{"compound": "hexagonal GaInO3", "space_group": "P63/mmc", "method": "LDA", "calculated VBM–CBM gap [eV]": 1.7, "experiment": "GaInO3 (β-Ga2O3 type, C2/m): band gap 3.3 eV (approximate)"}
{"compound": "hexagonal O4SiTi", "space_group": "P-6m2, #187", "method": "HSE", "calculated VBM–CBM gap [eV]": 5.4}